Within PBEsol, cubic K2AgSbBr6 [#225] is found to have a mean electron effective mass of 0.26 electron masses. GeSe2 [Ibam] (on the lattice of SiSe2) was studied in PBE+D3, where its mean electron effective mass equals 0.47 electron masses. monoclinic GeSiN2O [#4] (-0.75% biaxial strain in the (100) plane) was studied in r2SCAN, where its mean electron effective mass equals 0.42 electron masses. Within r2SCAN, trigonal ordered Sc0.25Al0.75N [#156] (on the lattice of GaAl3N4) is found to have a mean electron effective mass of 0.93 electron masses. hexagonal InGaO3 [#194] (-1.5% biaxial strain in the (11-20) plane) was studied in GLLB-SC, where its mean electron effective mass equals 0.27 electron masses. monoclinic ordered Mg0.5Zn0.5SiO3 [#15] was studied in r2SCAN, where its mean electron effective mass equals 0.47 electron masses. akimotoite (magnesium metasilicate) was studied in PBEsol, where its mean electron effective mass equals 0.38 electron masses. Within r2SCAN+rVV10, orthorhombic Pb2BiTaO6 [#25] is found to have a mean electron effective mass of 0.54 electron masses. BiP4TaO10 [Pc] was studied in PBE, where its mean electron effective mass equals 1.84 electron masses. alpha-gallium orthoarsenate [#152] was studied in RPBE+D3, where its mean electron effective mass equals 0.46 electron masses. trigonal ordered CuIn0.5Ga0.5O2 [#164] was studied in PBEsol, where its mean electron effective mass equals 0.46 electron masses. alpha-vanadia [#59] (+1% biaxial strain in the (100) plane) was studied in PBE, where its mean electron effective mass equals 3.16 electron masses.